First-principles data

We ran r2SCAN+U on the magnesium nickel manganese oxide Mg$_{14}$NiMnO$_{16}$ (Pmmm) and found that its nearest neighbours (Mg–O) is 2.05 Å, its nearest neighbours (Ni–O) is 2.06 Å and its nearest neighbours (Mn–O) is 2.11 Å. When C$_{13}$H$_{12}$N$_4$O$_2$ (P-1) is calculated with r2SCAN+rVV10, the nearest neighbours (H–N) is 1.01 Å, the nearest neighbours (C–H) is 1.08 Å, the nearest neighbours (C–N) is 1.16 Å, the nearest neighbours (C–O) is 1.23 Å and the nearest neighbours (C–C) is 1.38 Å. We ran r2SCAN on intermetallic Y$_2$MgSn$_2$ (Immm) and found that its nearest neighbours (Mg–Sn) is 2.87 Å and its nearest neighbours (Y–Sn) is 3.23 Å. When C$_{17}$H$_{15}$N$_2$O$_2$ (Cc) is calculated with r2SCAN+rVV10, the nearest neighbours (C–H) is 1.07 Å, the nearest neighbours (O–N) is 1.28 Å, the nearest neighbours (C–O) is 1.36 Å, the nearest neighbours (C–C) is 1.37 Å and the nearest neighbours (C–N) is 1.38 Å.